First-principles data

| Crystal | Symmetry | Case | Method | Remark | Result |
|---|---|---|---|---|---|
| Ge4SSeTe2 | Pmm2 | - | rev-vdW-DF2 | doubtful: the gap is so narrow that the bands may be inverted | hole mass (harmonic mean over directions) 0.081 m_e |
| In5GaTe4Se2 | - | two-dimensional structure | LAK | - | calculated band gap 2.2 eV |
| In3PAs2 | I-4m2 | - | PET-OMat-S (machine-learned potential) | - | bulk modulus 51 GPa |
| IrCu | R-3m, no. 166 | - | PBEsol | - | energy of formation 0.1 eV/atom |
| CuPt-ordered InSb0.5As0.5 | - | (11-20) facet, 4.4 Å slab | WC | - | electron affinity 3.6 eV |
| Ag2PbSnSe4 | I-4 | Si substituting for Sn, 1 in 4 | PBEsol | - | lattice constant a 6.047 Å; lattice constant c 12.63 Å; mean distance from the doped site to its 4 nearest neighbours 2.303 Å; change in volume per atom -2.271 % |
| Si4Ge3C | P-43m | P substituting for Ge, 1 in 24 | r²SCAN | - | density of states within about 0.4 eV of the Fermi level 0.079 states/eV per atom |
| LaOBiS2 | - | sheet | HSEsol | - | ionization energy 5.7 eV |
| Fe6Co5Ni | Pmmm, no. 47 | point defect Cu(Fe) (next to 6 Co and 2 Ni), Cu doping level: 16.7% | WC | - | density of states within about 0.4 eV of the Fermi level 0.780 states/eV per atom; spin polarisation near the Fermi level -54.23 %; net spin moment of the cell 22.44 μB; largest spin moment on one atom 2.733 μB |
| FeMoSi2 | P2_1, no. 4 | (001) facet, 14.0 Å slab | PBE | - | net moment 0.3 μB/atom |
| NiCu5 | C2/m, no. 12 | (010) facet, 15.1 Å slab | LDA | - | work function 4.8 eV |
| Li2Zn2AsP | P-4m2 | - | HSE06@PBE | - | calculated band gap 1.6 eV |